| Crystal | Symmetry | System | Functional | Remark | Result | experiment |
|---|---|---|---|---|---|---|
| hexagonal ReSTe | P6₃mc, No. 186 | - | SCAN | - | DOS within ~0.2 eV of E_F 0.732 states/eV per atom | - |
| orthorhombic vanadium tungsten molybdenum silicide VWMoSi₆ | Fmm2, No. 42 | +6.75% [100]/[010] shear strain | DFT-PBE | - | DOS within ~0.2 eV of E_F 0.344 states/eV per atom; energy difference ΔE with respect to the unstrained lattice 38.16 meV per atom; shearing stress 13.46 GPa | - |
| orthorhombic HfZrW₂Mo₂ intermetallic | Imm2, No. 44 | (001)-plane biaxial strain: +1.5% | PBE+SOC | - | DOS within ~0.2 eV of E_F 0.506 states/eV per atom | - |
| cubic V₆PtPd intermetallic | Pm3̄, No. 200 | (001)-plane biaxial strain: -1.5% | DFT-PBEsol | - | DOS within ~0.2 eV of E_F 1.358 states/eV per atom; energy difference ΔE with respect to the unstrained lattice 8.841 meV per atom; average in-plane normal stress (+ tensile, − compressive) -7.193 GPa | - |
| cubic CaFeO₆SrTa | F4̄3m, No. 216 | - | DFT (LDA) | - | DOS within ~0.2 eV of E_F 0.334 states/eV per atom; spin polarization near the Fermi level 2.50 %; largest on-site spin moment 3.515 μB | - |
| orthorhombic RuPdZn₂ intermetallic | Pmm2, No. 25 | (010)-plane biaxial strain: +1% | DFT-PBE | - | DOS within ~0.2 eV of E_F 0.732 states/eV per atom; mean magnitude of the group velocity on the Fermi surface 3.543 10⁵ m/s | - |
| cubic tin niobium oxide SnNbO₃ | Pm3̄m, No. 221 | - | DFT-PBEsol | - | DOS within ~0.2 eV of E_F 0.404 states/eV per atom | - |
| AuGaSeTe | R3m | - | optB88-vdW | - | DOS within ~0.2 eV of E_F 0.716 states/eV per atom; mean magnitude of the group velocity on the Fermi surface 4.252 10⁵ m/s | - |
| trigonal S₂Se₂TaV | P3m1, No. 156 | same cell size and shape as TaReS₂Se₂ | PBE+D3(BJ) | - | DOS within ~0.2 eV of E_F 0.604 states/eV per atom; spin polarization near the Fermi level -20.39 %; largest on-site spin moment 0.807 μB | - |
| tetragonal hafnium titanium nitride Hf₃TiN₄ | I4/mmm, No. 139 | (001)-plane biaxial strain: +2.4% | LAK | - | DOS within ~0.2 eV of E_F 0.361 states/eV per atom | - |
| Sr2TiRuO6 | P4/mmm | - | DFT-PBEsol | - | DOS within ~0.2 eV of E_F 0.384 states/eV per atom | - |
| tetragonal titanium zirconium carbide TiZrC₂ | P4/mmm, No. 123 | - | DFT-PBEsol | - | DOS within ~0.2 eV of E_F 0.158 states/eV per atom; mean magnitude of the group velocity on the Fermi surface 4.824 10⁵ m/s; G_Hill 174.1 GPa; VRH Young's modulus 421.5 GPa; elastic modulus C11 465.9 GPa; elastic modulus C12 150.6 GPa | - |
| TaPt2Se4Te2 | C2/m | on the lattice of VPt2Se4Te2 | rSCAN | - | DOS within ~0.2 eV of E_F 0.656 states/eV per atom | - |
| monoclinic titanium tungsten nickel silicide TiWNi₂Si₄ | P2/m, No. 10 | under 8 GPa pressure | DFT-PBE | - | DOS within ~0.2 eV of E_F 0.461 states/eV per atom | - |
| trigonal Ti₂TaCu₃ intermetallic | P3m1, No. 156 | under 15 GPa pressure | DFT-PBE | - | DOS within ~0.2 eV of E_F 0.948 states/eV per atom | - |
| nickel monoxide (NiO) | - | two-dimensional structure | MS2 | - | DOS within ~0.2 eV of E_F 0.560 states/eV per atom; spin polarization near the Fermi level -46.11 %; largest on-site spin moment 1.041 μB | - |
| tetragonal V₂CrAu intermetallic | P4/mmm, No. 123 | - | DFT-PBE | - | DOS within ~0.2 eV of E_F 1.060 states/eV per atom; mean magnitude of the group velocity on the Fermi surface 2.684 10⁵ m/s | - |
| hcp elemental magnesium | P6₃/mmc, No. 194 | (0001)-plane biaxial strain: +2% | PW91 | - | DOS within ~0.2 eV of E_F 0.426 states/eV per atom; mean magnitude of the group velocity on the Fermi surface 10.05 10⁵ m/s; energy difference ΔE with respect to the unstrained lattice 3.587 meV per atom; average in-plane normal stress (+ tensile, − compressive) 1.348 GPa | - |
| hexagonal GeHf₃Ni₃Si₂ | P6̄2m, No. 189 | under 12 GPa pressure | PW91 | - | DOS within ~0.2 eV of E_F 0.441 states/eV per atom | - |
| tetragonal CsRb intermetallic | P4/mmm, No. 123 | +3% biaxial strain in (100), no Poisson relaxation | DFT (LDA) | - | DOS within ~0.2 eV of E_F 1.012 states/eV per atom; mean magnitude of the group velocity on the Fermi surface 4.614 10⁵ m/s; energy difference ΔE with respect to the unstrained lattice 3.534 meV per atom; average in-plane normal stress (+ tensile, − compressive) 0.196 GPa | - |
| V2H | C2/m | - | vdW-DF-cx | - | DOS within ~0.2 eV of E_F 0.725 states/eV per atom; mean magnitude of the group velocity on the Fermi surface 3.383 10⁵ m/s | - |
| Pt6GeIn | P4/mmm | at 1.5 GPa | DFT-PBE | - | DOS within ~0.2 eV of E_F 0.500 states/eV per atom | - |
| Ni4SiPd3 | Pm | spins ferromagnetic | DFT (LDA) | - | DOS within ~0.2 eV of E_F 1.301 states/eV per atom; spin polarization near the Fermi level -3.67 %; largest on-site spin moment 0.029 μB | - |
| rhombohedral CNbSiW | R3m, No. 160 | - | DFT-r2SCAN | - | DOS within ~0.2 eV of E_F 0.744 states/eV per atom; mean magnitude of the group velocity on the Fermi surface 4.051 10⁵ m/s | - |
| fcc aluminium | - | - | DFT-r2SCAN | - | DOS within ~0.2 eV of E_F 0.347 states/eV per atom; mean magnitude of the group velocity on the Fermi surface 15.34 10⁵ m/s; G_Hill 45.04 GPa; VRH Young's modulus 116.3 GPa; ν_H 0.291; polycrystalline longitudinal sound velocity 7.368 km s⁻¹ | shear modulus = 25 GPa (fcc, 298 K), Young's modulus = 70 GPa (bulk), Poisson's ratio = 0.34 (face-centered cubic), longitudinal speed of sound = 6300 m/s (mean value) |
| Mo₂ReS₃Se₃ | - | two-dimensional structure, biaxially strained in plane by +1.5% | DFT-PBEsol | doubtful: the average over energy may be far from the value at the Fermi level itself, and can even change the other way | DOS within ~0.2 eV of E_F 0.578 states/eV per atom | - |
| tetragonal BaPPd₂Sb | P4mm, No. 99 | +2% biaxial strain in (001), no Poisson relaxation | DFT-PBE | - | DOS within ~0.2 eV of E_F 0.292 states/eV per atom; energy difference ΔE with respect to the unstrained lattice 8.358 meV per atom; average in-plane normal stress (+ tensile, − compressive) 2.757 GPa | - |
| monoclinic iridium platinum silicide IrPtSi₂ | P2₁/m, No. 11 | (010)-plane biaxial strain: +2% | DFT-r2SCAN | - | DOS within ~0.2 eV of E_F 0.167 states/eV per atom | - |
| tetragonal divanadium nitride (V₂N) | I4₁/amd, No. 141 | same cell size and shape as Mo₂N | DFT-r2SCAN | - | DOS within ~0.2 eV of E_F 1.010 states/eV per atom | - |
| cubic zinc indium germanide ZnInGe | F4̄3m, No. 216 | - | DFT-PBEsol | - | DOS within ~0.2 eV of E_F 0.511 states/eV per atom; mean magnitude of the group velocity on the Fermi surface 9.330 10⁵ m/s; orientationally averaged unscreened plasma frequency 7.851 eV; (ρλ)_avg over directions 8.625 10⁻¹⁶ Ω m² | - |
| orthorhombic titanium tungsten silicide Ti₃WSi₄ | Pmmm, No. 47 | - | DFT-PBE | - | DOS within ~0.2 eV of E_F 0.548 states/eV per atom | - |
| monoclinic NiCu₂Al intermetallic | P2/m, No. 10 | - | DFT-PBE | - | DOS within ~0.2 eV of E_F 0.452 states/eV per atom; mean magnitude of the group velocity on the Fermi surface 5.324 10⁵ m/s | - |